DFT results

Crystal, Symmetry, Case, Functional, Mean hole mass in HSE06 [mₑ]
MgZnBe2Se4, I-4, -, "HSE06 with spin-orbit coupling where it matters, averaged at 300 K, over all directions", 0.74
CH3NH3TlGe2Cl6, P1, carriers: holes, "HSE06 with spin-orbit coupling where it matters, averaged at 300 K, over all directions", 0.87
BaMgSbF, P4/nmm, -, "HSE06 with spin-orbit coupling where it matters, averaged at 300 K, over all directions", 0.59
HgCdAl4Te8, C2, carriers: holes, "HSE06 with spin-orbit coupling where it matters, averaged at 300 K, over all directions", 0.47
Cu2BeGeS4, I-4, -, "HSE06 with spin-orbit coupling where it matters, averaged at 300 K, over all directions", 0.79
MgZn3O4, Pmn21, carriers: holes, "HSE06 with spin-orbit coupling where it matters, averaged at 300 K, over all directions", 2.53
Ga3AlN4, Amm2, -, "HSE06 with spin-orbit coupling where it matters, averaged at 300 K, over all directions", 0.93
Ag3PTe4, Pmn2_1, -, "HSE06 with spin-orbit coupling where it matters, averaged at 300 K, over all directions", 0.29
Ag4SnGe3P4H12I12, P1, carriers: holes, "HSE06 with spin-orbit coupling where it matters, averaged at 300 K, over all directions", 0.51
AgCuMgSiTe3Se, Pc, -, "HSE06 with spin-orbit coupling where it matters, averaged at 300 K, over all directions", 0.56
MgCd7Te8, F-43m, -, "HSE06 with spin-orbit coupling where it matters, averaged at 300 K", 0.56
Mg4As2Te, Fd-3m, carriers: holes, "HSE06 with spin-orbit coupling where it matters, averaged at 300 K, over all directions", 0.81
chalcopyrite silver aluminum sulfide, I-42d, -, "HSE06 with spin-orbit coupling where it matters, averaged at 300 K, over all directions", 1.91
ZnBeS2, Pna2_1, -, "HSE06 with spin-orbit coupling where it matters, averaged at 300 K, over all directions", 1.08
Mg3SeS2, Cmcm, carriers: holes, "HSE06 with spin-orbit coupling where it matters, averaged at 300 K, over all directions", 1.40
Ag2SnBr4, I4/mmm, -, "HSE06 with spin-orbit coupling where it matters, averaged at 300 K, over all directions", 0.19